Calculated properties

We ran r²SCAN on Pb on Mg's site in MgZn7Se8 [F-43m] (an ordered alloy) and found that its nearest-neighbour distance dNN of Pb (neighbour: Se), charge +1 is 2.74 Å, its Pb displacement from the ideal lattice site, charge state +1 is 0.03 Å, its nearest-neighbour distance dNN of Pb (neighbour: Se), charge 0 is 2.85 Å and its Pb displacement from the ideal lattice site, charge state 0 is 0.23 Å.
When the Pb_Zn defect in ordered Mg0.5Zn0.5Se [P-4m2] (atomically ordered alloy) is calculated with r2SCAN+rVV10, the nearest-neighbour distance dNN of Pb (neighbour: Se), charge +2 is 2.64 Å and the Pb displacement from the ideal lattice site, charge state +2 is 0.02 Å.